DFT results

Compound, Space group, Case, Theory, Result
W2CSi, R-3m, at 4.5 GPa, r2SCAN, density of states within about 0.2 eV of the Fermi level 0.492 states/eV per atom; mean Fermi velocity 5.351 10⁵ m/s
Cs3BrI2, #12, "(010) biaxial strain, ε = +1%", HSE06@PBE, calculated smallest direct gap 4.920 eV
PbZrBa2O6, #123, -, PBEsol, density 7.345 g/cm³; mean distance to the nearest neighbour 2.266 Å; lattice constant a 5.970 Å; lattice constant c 4.244 Å; mean distance from the Zr site to its 6 nearest neighbours 2.084 Å
BiIn2Pt8, #123, -, PBE, volume 17.9 Å³/atom
BiSbSeTe2, #8, under uniaxial strain of -1.6% in the [100] direction, PBE+D3(BJ), volume 30.6 Å³/atom
ordered Sc0.5In0.25Al0.25N, #123, -, PET-OMAD-S (machine-learned potential), volume 11.0 Å³/atom
In5Pb3, #21, -, LDA, volume 26.5 Å³/atom
TaNO, #12, "(001) biaxial strain, ε = +1.6%", PET-OMAD-S (machine-learned potential), "energy relative to the unstrained cell 10.16 meV/atom; mean in-plane stress, positive in tension 7.434 GPa"